DFT results

monoclinic HfO2 (P21/c), Pb on Hf's site, charge +1, spin 1/2, about C1 symmetry, nucleus: O with 2 Hf at 2.05 to 2.16 Å and 1 Pb at 2.10 Å, 2.85 Å from the atom with the most spin by r2SCAN on HSE06 geometries => ¹⁷O quadrupole coupling constant -4.36 MHz, Voronoi spin population of the atom 0.037 electrons
α-Al2O3 (R-3c), C on O's site next to C on O's site, charge 0, spin 1, about C1 symmetry, nucleus: O with 4 Al at 1.83 to 2.06 Å, 3.48 Å from the atom with the most spin by r2SCAN on HSE06 geometries => ¹⁷O quadrupole coupling constant 1.93 MHz, Voronoi spin population of the atom 0.025 electrons
ordered Hf0.5Zr0.5O2 (Pc), Ag_Hf, polar orthorhombic phase, Hf and Zr in alternate (001) planes, charge +1, spin 1, about C1 symmetry, nucleus: O with 2 Zr at 2.18 to 2.27 Å, 1 Hf at 2.24 Å, 1 O at 2.35 Å and 1 Ag at 2.52 Å, with the most spin by r2SCAN on HSE06 geometries (remark: a lower, rearranged state exists) => ¹⁷O quadrupole coupling constant -11.1 MHz, Voronoi spin population of the atom 0.657 electrons
m-ZrO2, Ni_Zr, charge +2, spin 1, about C1 symmetry, nucleus: O with 3 Zr at 2.06 to 2.14 Å, 4.73 Å from the atom with the most spin by r2SCAN on HSE06 geometries (remark: a lower, rearranged state exists) => ¹⁷O quadrupole coupling constant -0.77 MHz, Voronoi spin population of the atom 0.080 electrons